Calculated properties

ZnN6 (C2, No. 5) by GGA-PBEsol (remark: doubtful) => average electron effective mass 1.35 m_e